Calculated properties

Zr2AlN [P63/mmc, hexagonal], (10-10) surface plane, 8.5 Å thin film; GGA-PBE; electronic density of states near the Fermi level (within about 0.2 eV): 0.726 states/eV per atom
ordered YSc0.5Al0.5N2 [R-3m, rhombohedral]; GGA-PBE (remark: without LO-TO splitting); top zone-centre optical mode: 627 cm-1
Li3Bi, (0001) film, about 8 Å thick, with K for the outermost Li; r²SCAN; calculated E_gap: 0.00 eV
ordered CuIn0.5Al0.5O2 [C2/m, monoclinic], (010) surface plane, 4.6 Å thin film; GGA-PBEsol; valence band maximum below the vacuum level: 4.71 eV
Ta3Ge4Si2 [C2], (001) surface, 13.4 Å film; GGA-PBEsol; work function: 4.37 eV
CuPt-ordered In0.5Ga0.5Sb [R3m, rhombohedral], (11-20) surface plane, 4.5 Å thin film; GGA-PBE (remark: doubtful: it includes the strain energy of another functional's geometry); surface energy: 0.32 J/m^2
ordered Cd0.6Hg0.4Se0.2Te0.8 [I-4m2, tetragonal], (100) surface plane, 9.3 Å thin film; GGA-PBE; surface energy: 0.17 J/m^2
CaZn2P2 [P-3m1, trigonal], (11-20) surface plane, 6.0 Å thin film; GGA-PBEsol; surface energy: 0.92 J/m^2
InGa5P3As3 [Cm]; SCAN; In2PAs–Ga2PAs mixing energy (Cm endmembers as reference): 15.12 meV per atom
PdAu [Pm-3m, cubic], (110) surface plane, 11.4 Å thin film; GGA-PBE (remark: doubtful); electronic density of states near the Fermi level (within about 0.2 eV): 0.747 states/eV per atom
B5N2P2As [Cm], neutral As vacancy, 40-atom cell; PBE+D3(BJ); net spin magnetic moment per cell: 1 μ_B; maximum atom-resolved spin moment: 0.666 μ_B
NaO3Cl [P21/m], (001) surface, 18.7 Å film; HSE06@PBE; calculated minimum direct band gap: 6.806 eV
NiCu5 [C2/m]; GGA-PBEsol; formation enthalpy: 0.00 eV per atom
NiAs-type PtBi [P63/mmc], (10-10) surface, 7.6 Å film; GGA-PBEsol; calculated E_gap: 0.00 eV; vs measured: bulk PtBi (B8_1, P63/mmc): band gap 0 eV (a metal, no gap)
rhodium monosilicide (RhSi) [P21/c, monoclinic], (001) surface plane, 5.1 Å thin film; MS2; calculated E_gap: 0.00 eV
trigonal Te [P3221], (0001) surface, 9.9 Å film; GGA-PBE; work function: 4.48 eV; vs measured: Te (hexagonal, P3121): work function 4.95 eV